First-principles data

Crystal & Space group & Theory & Closest Au–Al contact distance [Å] & Closest Mg–Au contact distance [Å] \\
\hline
Mg$_2$Au$_6$Al & P4$_2$/mnm, #136 & r2SCAN & 2.63 & 2.75 \\